DFT results

At the DFT-LDA level, Zn-site Ag in Cd$_3$ZnS$_3$Se in Pm, #6 (1 in every 4 substituted) (remark: doubtful) shows a net spin magnetisation per cell of 0.000 Bohr magnetons and a largest atomic spin magnetic moment of 0.000 Bohr magnetons.
According to HSE06 hybrid DFT, Ga-site Cd (next to 1 Ga, 2 Se and 1 Te) in Ga$_3$Te$_2$Se in C2/m, #12 (1 in every 18 substituted) has a net spin magnetisation per cell of 1 Bohr magnetons and a largest atomic spin magnetic moment of 0.174 Bohr magnetons.
At the r2SCAN meta-GGA level, a neutral Zr antisite on the vanadium site in ZrVF$_6$ in I4/mmm, #139 (32-atom simulation cell) shows a net spin magnetisation per cell of 1 Bohr magnetons and a largest atomic spin magnetic moment of 2.193 Bohr magnetons.
At the HSE03 level, Ga-site Zn in a sheet of InGa$_2$Al$_3$Te$_6$ (1 in every 6 substituted) shows a net spin magnetisation per cell of 1 Bohr magnetons and a largest atomic spin magnetic moment of 0.089 Bohr magnetons.